DFT results

amorphous mixed oxide of indium, gallium and zinc in the atomic proportions 1:3:6, Zn atom (neighbours O at 1.94, 1.94, 2.00 and 2.09 Å; nearest metal Zn at 2.79 Å), melt-quench model no. 3, without defects | LAK ΔSCF on r2SCAN geometries (remark: not checked against measurements; a learned potential made the glass) | EB(Zn 2p) − ⟨EB(Zn 2p, defect-free film)⟩ 0.01 eV
InGaZnO₄ in the amorphous state, Zn atom (neighbours O at 1.88, 1.98 and 2.06 Å; H at 1.71 Å; nearest metal Ga at 2.81 Å; 1.71 Å from the defect) at an O vacancy holding one H (charge +1; as H on metal; the missing O was bonded to 1 Ga and 2 Zn; nearest metals Zn at 1.9 Å, Zn at 2.1 Å, Ga at 2.1 Å, Zn at 2.8 Å and In at 3.3 Å) | LAK ΔSCF on r2SCAN geometries (remark: not checked against measurements; a learned potential made the glass; includes a lasting rearrangement of the glass; without the cell's charged background, about 0.2 eV higher per unit of positive charge) | EB(Zn 2p) − ⟨EB(Zn 2p, defect-free film)⟩ 0.38 eV
wurtzite ZnO (P63mc), Mg on Zn's site next to interstitial H, charge +1, atom: Zn with 4 O at 1.90 to 2.26 Å and 3 Zn at 2.73 to 2.74 Å, 2.1 Å from the defect | PBEsol ΔSCF on r2SCAN geometries (remark: such values missed their lab check, which had only other elements) | ΔEB(Zn 2p) relative to the perfect crystal 1.03 eV
amorphous mixed oxide of indium, gallium and zinc in the atomic proportions 5:1:6, Zn atom (with a share of the trapped electrons; neighbours O at 1.99, 2.00 and 2.01 Å; nearest metal Ga at 2.54 Å; 1.72 Å from the defect) at an O vacancy (charge 0; the missing O was bonded to 1 In, 1 Ga and 1 Zn; nearest metals Ga at 1.5 Å, Zn at 1.7 Å, In at 2.4 Å, Zn at 3.2 Å and In at 3.7 Å) | r2SCAN ΔSCF (remark: not checked against measurements; a learned potential made the glass) | EB(Zn 2p) − ⟨EB(Zn 2p, defect-free film)⟩ -0.20 eV
amorphous In-Zn oxide (In:Zn = 1:2), Zn atom (neighbours O at 1.90, 1.97 and 2.02 Å; H at 1.72 Å; nearest metal Zn at 2.75 Å; 1.72 Å from the defect) at an O vacancy holding one H (charge -1; as H on metal; the missing O was bonded to 1 In and 2 Zn; nearest metals Zn at 1.8 Å, Zn at 2.0 Å, In at 2.2 Å, In at 3.2 Å and Zn at 3.3 Å) | r2SCAN ΔSCF (remark: not checked against measurements; a learned potential made the glass; it may ionize in a larger cell; metals trap two of the electrons, and in HSE06 such forms are almost never as stable as charge +1; without the cell's charged background, about 0.2 eV higher per unit of positive charge) | EB(Zn 2p) − ⟨EB(Zn 2p, defect-free film)⟩ 0.25 eV
amorphous mixed oxide of indium, gallium and zinc in the atomic proportions 2:2:1, Zn atom (neighbours O at 1.89 and 1.97 Å; H at 1.59 Å; nearest metal Ga at 3.01 Å; 1.59 Å from the defect) at interstitial H (charge -1; as H on metal; nearest metals Zn at 1.6 Å, In at 2.3 Å, In at 2.6 Å, Ga at 3.4 Å and In at 3.6 Å) | HSE06 ΔSCF on r2SCAN geometries (remark: not checked against measurements; a learned potential made the glass; usually not the lowest form at this charge; without the cell's charged background, about 0.2 eV higher per unit of positive charge) | EB(Zn 2p) − ⟨EB(Zn 2p, defect-free film)⟩ 0.73 eV
amorphous In-Zn mixed oxide with a molar In-to-Zn ratio of 1:5, Zn atom (with a share of the trapped electrons; neighbours O at 1.98, 2.00 and 2.13 Å; nearest metal Zn at 2.56 Å; 1.74 Å from the defect) at an O vacancy (charge 0; the missing O was bonded to 4 Zn; nearest metals Zn at 1.7 Å, Zn at 1.9 Å, Zn at 2.1 Å, Zn at 2.8 Å and Zn at 2.9 Å) | LAK ΔSCF on r2SCAN geometries (remark: not checked against measurements; a learned potential made the glass; it may ionize in a larger cell) | EB(Zn 2p) − ⟨EB(Zn 2p, defect-free film)⟩ -0.40 eV
amorphous mixed oxide of indium, gallium and zinc in the atomic proportions 2:1:1, Zn atom (neighbours O at 1.95, 1.99, 2.03 and 2.46 Å; H at 1.70 Å; nearest metal Zn at 2.92 Å; 1.7 Å from the defect) at an O vacancy holding one H (charge +1; as H on metal; the missing O was bonded to 1 In, 1 Ga and 2 Zn; nearest metals In at 1.9 Å, Zn at 2.0 Å, Zn at 2.1 Å, Ga at 2.2 Å and Ga at 3.6 Å) | LAK ΔSCF on r2SCAN geometries (remark: not checked against measurements; a learned potential made the glass; without the cell's charged background, about 0.2 eV higher per unit of positive charge) | EB(Zn 2p) − ⟨EB(Zn 2p, defect-free film)⟩ 0.20 eV
amorphous mixed oxide of indium, gallium and zinc in the atomic proportions 1:2:1, Zn atom (neighbours O at 1.93, 1.99, 2.05 and 2.08 Å; nearest metal Ga at 2.88 Å; 2.45 Å from the defect) at interstitial H (charge +1; as a hydroxyl; nearest metals Ga at 2.4 Å, Ga at 2.4 Å, Zn at 2.4 Å, Ga at 2.7 Å and Zn at 2.8 Å) | r2SCAN ΔSCF (remark: not checked against measurements; a learned potential made the glass; without the cell's charged background, about 0.2 eV higher per unit of positive charge) | EB(Zn 2p) − ⟨EB(Zn 2p, defect-free film)⟩ 0.25 eV
amorphous mixed oxide of indium, gallium and zinc in the atomic proportions 1:1:4, Zn atom (neighbours O at 1.91, 1.99 and 2.06 Å; H at 1.69 Å; nearest metal Zn at 2.89 Å; 1.69 Å from the defect) at an O vacancy holding one H (charge +1; as H on metal; the missing O was bonded to 1 In and 3 Zn; nearest metals Zn at 1.7 Å, Zn at 1.9 Å, In at 2.2 Å, Zn at 2.5 Å and Ga at 3.6 Å) | HSE06 ΔSCF on r2SCAN geometries (remark: not checked against measurements; a learned potential made the glass; without the cell's charged background, about 0.2 eV higher per unit of positive charge) | EB(Zn 2p) − ⟨EB(Zn 2p, defect-free film)⟩ 0.63 eV
amorphous mixed oxide of indium, gallium and zinc in the atomic proportions 2:1:2, Zn atom (with a share of the trapped electrons; neighbours O at 1.97, 1.99 and 2.43 Å; nearest metal Zn at 2.42 Å; 3.52 Å from the defect) at interstitial H (charge -1; as a hydroxyl; nearest metals Zn at 2.6 Å, In at 2.7 Å, In at 2.7 Å, In at 2.8 Å and Zn at 3.0 Å) | LAK ΔSCF on r2SCAN geometries (remark: not checked against measurements; a learned potential made the glass; metals trap two of the electrons, and in HSE06 such forms are almost never as stable as charge +1; includes a lasting rearrangement of the glass; without the cell's charged background, about 0.2 eV higher per unit of positive charge) | EB(Zn 2p) − ⟨EB(Zn 2p, defect-free film)⟩ 0.23 eV
amorphous Ga-Zn mixed oxide with a molar Ga-to-Zn ratio of 1:2, Zn atom (with a share of the trapped electrons; neighbours O at 1.95, 1.98 and 1.98 Å; nearest metal Zn at 2.59 Å; 2.32 Å from the defect) at interstitial H (charge -1; as a hydroxyl; nearest metals Zn at 2.3 Å, Zn at 2.4 Å, Ga at 2.6 Å, Ga at 2.6 Å and Ga at 2.9 Å) | r2SCAN ΔSCF (remark: not checked against measurements; a learned potential made the glass; metals trap two of the electrons, and in HSE06 such forms are almost never as stable as charge +1; without the cell's charged background, about 0.2 eV higher per unit of positive charge) | EB(Zn 2p) − ⟨EB(Zn 2p, defect-free film)⟩ 0.26 eV
amorphous In-Ga-Zn oxide (In:Ga:Zn = 4:2:3), Zn atom (neighbours O at 1.89, 1.96, 1.99 and 2.03 Å; nearest metal Zn at 2.94 Å), defect-free, quenched sample 6 | HSE06 ΔSCF on r2SCAN geometries (remark: not checked against measurements; a learned potential made the glass) | EB(Zn 2p) − ⟨EB(Zn 2p, defect-free film)⟩ -0.31 eV